First-principles data

Compound  Symmetry  Case  Theory  Remark  Result
Y2TeSe  R3m  under uniaxial strain of +0.75% in the [11-20] direction  BEEF-vdW  -  atomic volume 27 A^3/atom
Cs2K2Mg4SbAs3  I4mm  -  PET-OMat-S+D3(BJ) (machine-learned potential)  -  aggregate shear-wave velocity VS 1.946 km s⁻¹; Debye temperature (elastic) 207.8 K
NaIn2GaCl4  P2/m  -  MACE-MPA-0 (machine-learned potential)  -  ΔEf -1.1 eV atom⁻¹
calcium metaborate  Cccm  -  PBEsol  without LO-TO splitting  top zone-centre optical mode 1233 cm^-1
HfZr2Cu  P4/mmm  under biaxial strain of -0.8% in the (001) plane  LDA  -  density of states within about 0.2 eV of the Fermi energy 0.724 states/eV per atom; mean Fermi speed 3.014 10⁵ m/s; ΔE vs. the undeformed cell 1.024 meV atom⁻¹; average in-plane normal stress (+ tensile, − compressive) -1.097 GPa
La2TeS  P6_3/mmc  -  HSE06  -  ΔEf -2.1 eV atom⁻¹
PrAuSn  P6_3mc  -  optPBE-vdW  -  ΔEf -0.9 eV atom⁻¹
NbTaCo  Imma  on the lattice of NbTaV  PBEsol  -  total magnetic moment per atom 0.1 Bohr magnetons per atom
CaMgInZn3  I4/mmm  -  r2SCAN  -  ω_max(Γ) of the simulation cell 215.1 cm^-1
OsPdAs  F-43m  -  PBEsol  -  atomic volume 16 A^3/atom
Hf2ZrSSe5  Cm  +2% biaxial strain in the (001) plane, other dimensions held  HSE06+D3  without LO-TO splitting  top zone-centre optical mode 287 cm^-1
YCd2PO6  R-3  -  SevenNet-l3i5+D3(BJ) (machine-learned potential)  -  lowest optical phonon frequency at Γ (imaginary shown as negative) 70.90 cm^-1